1. GaIn$_3$SSe$_3$, Pb-on-Ga substitution (Pb$_\text{Ga}$) in a sheet, sublattice concentration 1/4: DFT-PBEsol energy of substitution 1.28 eV
2. Sn5Ge2Si5 in P3m1, Al substituting for Si (site 5 of 5), 1 in 15: DFT (LDA) energy of substitution -0.28 eV